DFT results

tetragonal yttrium indium germanide (Y2InGe2) (P4/mbm, #127); DFT-r2SCAN; computed band gap 0.00 eV
orthorhombic AgRb2BrF3 (Amm2, #38); DFT-r2SCAN; computed band gap 0.84 eV
monoclinic RaZrP2O8 (C2/m, #12); DFT-HSE06; computed band gap 6.16 eV
orthorhombic RbCsSbF5 (Cmcm, #63); DFT-HSE06; computed band gap 6.12 eV
rhombohedral Ba4Zn2In intermetallic (R-3m, #166); DFT-r2SCAN; computed band gap 0.00 eV
NaAgCrBr6 (P312); DFT-HSE06; computed band gap 0.00 eV
Ni2CuZn4 (I4/mmm); DFT-r2SCAN; computed band gap 0.00 eV
orthorhombic gold chloride (AuCl5) (Cmcm, #63); DFT-HSE06; computed band gap 1.83 eV
monoclinic Na2CuN4O12 (P21/c, #14); r2SCAN+U; computed band gap 2.21 eV
tetragonal nickel rhodium germanide (Ni3Rh4Ge) (I4/mmm, #139); DFT-HSE06; computed band gap 0.00 eV
orthorhombic bismuth cadmium neptunium oxide (Bi2CdNpO8) (Cmmm, #65); DFT-r2SCAN; computed band gap 0.00 eV
rhombohedral yttrium magnesium selenide (YMgSe2) (R3m, #160); DFT-HSE06; computed band gap 0.00 eV
Mg4Ag2Zn (R-3m); DFT-r2SCAN; computed band gap 0.00 eV
Li2BiPuO6 (R-3); DFT-HSE06; computed band gap 2.11 eV
tetragonal CaAu2InAl intermetallic (P4/nmm, #129); DFT-r2SCAN; computed band gap 0.00 eV
triclinic NaHSe2 (P1, #1); DFT-HSE06; computed band gap 2.12 eV